Simulation summary

1. rhombohedral iron zinc carbide Fe$_3$ZnC (R$\bar{3}$m, No. 166): r2SCAN pressure coefficient of the highest-frequency mode 5.2 cm-1/GPa, Grüneisen parameter γ$_i$ of the highest-wavenumber mode 1.11, lowest mode gamma of vibrations at 50 cm-1 or higher 0.78, incompressibility 160 GPa